Q: What does r2SCAN+rVV10 give for the reaction Ge-Se + H2 → Ge-H + H-Se of one molecule with one Ge-Se bond in non-crystalline GeSe₂ (in the product, at one 2.4 Å Ge–Se bond picked for a low product, with the attacked Ge bonded to 4 Se, and the leaving Se to 2 Ge at 79° to the bond) (remark: a learned potential made the glass)?
A: The r(Ge_attacked–Se_leaving) is 3.80 Å, the d(Ge–H) between the attacked atom and the attacking atom from the molecule is 1.53 Å, the d(H_attacking–H_transferred) is 2.63 Å and the distance between the leaving-group selenium and the transferring hydrogen is 1.48 Å.